At the r2SCAN+rVV10 level, RbK2InI4 (P2/m) shows a dNN(K–I) of 3.47 Å, a dNN(In–I) of 3.52 Å and a dNN(Rb–I) of 3.59 Å.

At the r2SCAN+U level, SrCaMnRuO6 (P21) shows a dNN(Mn–O) of 1.89 Å, a dNN(Ru–O) of 1.94 Å, a dNN(Ca–O) of 2.38 Å and a dNN(Sr–O) of 2.45 Å.

According to DFT (r2SCAN), BaPt2Al3 (C2/m) has a dNN(Pt–Al) of 2.48 Å and a dNN(Ba–Pt) of 3.36 Å.

At the DFT (r2SCAN) level, La6CoIr2Pd (R3) shows a dNN(La–Co) of 2.76 Å, a dNN(La–Ir) of 2.90 Å and a dNN(La–Pd) of 2.98 Å.

At the r2SCAN+rVV10 level, CsCuAmSe3 (Cmcm) shows a dNN(Cu–Se) of 2.39 Å, a dNN(Am–Se) of 2.81 Å and a dNN(Cs–Se) of 3.58 Å.

At the DFT (r2SCAN) level, Yb2Pd2In (P4/mbm) shows a dNN(Pd–Pd) of 2.79 Å, a dNN(Yb–Pd) of 2.86 Å and a dNN(Pd–In) of 2.93 Å.

At the r2SCAN+rVV10 level, Tl2HoYSe4 (P2/m) shows a dNN(Ho–Se) of 2.85 Å, a dNN(Y–Se) of 2.87 Å and a dNN(Tl–Se) of 3.28 Å.

At the DFT (r2SCAN) level, Ti2Ta2Pt (I4/mmm) shows a dNN(Ti–Pt) of 2.76 Å and a dNN(Ta–Ta) of 2.80 Å.

According to r2SCAN+rVV10, C10H20F2N2O2Si2 (P21/c) has a dNN(H–C) of 1.09 Å, a dNN(C–O) of 1.25 Å, a dNN(N–C) of 1.32 Å and a dNN(Si–F) of 1.68 Å.

According to DFT (r2SCAN), CaCuGaGe2 (I-4m2) has a dNN(Ge–Ge) of 2.46 Å, a dNN(Cu–Ge) of 2.52 Å, a dNN(Ga–Ge) of 2.52 Å and a dNN(Ca–Ge) of 3.25 Å.

At the DFT (r2SCAN) level, La2Ir3Sn5 (Cmc21) shows a dNN(Ir–Sn) of 2.65 Å, a dNN(La–Ir) of 2.89 Å and a dNN(La–Sn) of 3.23 Å.

According to r2SCAN+rVV10, Mg3CdI8 (R-3m) has a dNN(Mg–I) of 2.93 Å and a dNN(Cd–I) of 2.98 Å.